PBEsol predicts that the zirconium tungsten titanium carbide Zr<sub>2</sub>W<sub>3</sub>TiC<sub>6</sub> (space group P4mm) (in the unit cell of Ta<sub>2</sub>W<sub>3</sub>TiC<sub>6</sub>) has a density of electronic states g(E) within roughly 0.4 eV on either side of the Fermi level of 0.354 states/eV per atom.
rVV10 gives L12 PuAl<sub>3</sub> ((001) in-plane biaxial strain of +4.5%) a density of electronic states g(E) within roughly 0.4 eV on either side of the Fermi level of 1.176 states/eV per atom, a strain-induced change in total energy of 35.21 meV per atom and a mean in-plane normal stress in the tension-positive convention of 5.703 GPa.
N12 gives AgCuHgGeS<sub>4</sub> (space group Ama2) a density of electronic states g(E) within roughly 0.4 eV on either side of the Fermi level of 0.375 states/eV per atom.
LAK predicts that Ta<sub>4</sub>VW intermetallic (space group Pmmm) has a density of electronic states g(E) within roughly 0.4 eV on either side of the Fermi level of 1.145 states/eV per atom.
HSE06 predicts that Co<sub>7</sub>AgCuSn<sub>3</sub> intermetallic (space group Imm2) has a density of electronic states g(E) within roughly 0.4 eV on either side of the Fermi level of 0.298 states/eV per atom, a spin polarization near the Fermi level of -33.46 % and a largest single-site spin moment (m<sub>max</sub>) of 2.127 μ_B.
rMS-RPBEl gives the magnesium scandium manganese sulfide Mg<sub>2</sub>Sc<sub>3</sub>MnS<sub>8</sub> (space group R-3m) (under an applied pressure of 1 GPa) a density of electronic states g(E) within roughly 0.4 eV on either side of the Fermi level of 0.141 states/eV per atom, a spin polarization near the Fermi level of 99.82 % and a largest single-site spin moment (m<sub>max</sub>) of 3.773 μ_B.
BEEF-vdW gives TaMnSe5 (space group P21/m) (remark: not the ground state) a density of electronic states g(E) within roughly 0.4 eV on either side of the Fermi level of 0.320 states/eV per atom, a spin polarization near the Fermi level of 47.73 % and a largest single-site spin moment (m<sub>max</sub>) of 3.523 μ_B.
r²SCAN gives Sn9Si7 (space group P3m1) (at 6 GPa) a density of electronic states g(E) within roughly 0.4 eV on either side of the Fermi level of 0.139 states/eV per atom.
HSE06 predicts that TaW2AlC2 (space group P63/mmc) has a density of electronic states g(E) within roughly 0.4 eV on either side of the Fermi level of 0.398 states/eV per atom.
r²SCAN gives ordered Hf<sub>0.125</sub>Zr<sub>0.125</sub>Ti<sub>0.75</sub>N (space group Fmmm) ([100], [010] shear strain component = +3%) a density of electronic states g(E) within roughly 0.4 eV on either side of the Fermi level of 0.396 states/eV per atom, a strain-induced change in total energy of 4.650 meV per atom and a shear stress component of 4.915 GPa.
r²SCAN predicts that MoSi<sub>7</sub>C<sub>8</sub> (space group P3m1) has a density of electronic states g(E) within roughly 0.4 eV on either side of the Fermi level of 0.114 states/eV per atom.
r²SCAN predicts that La2BiTe (space group Cmme) has a density of electronic states g(E) within roughly 0.4 eV on either side of the Fermi level of 0.520 states/eV per atom and a total energy with respect to the I41/amd-ordered phase of 1.993 meV per atom.